Formula, Space group, Theory, Resistivity times mean free path along worst axis [×10⁻¹⁶ Ω m²]
Ca6Pt2Au, Immm, r2SCAN, 30.0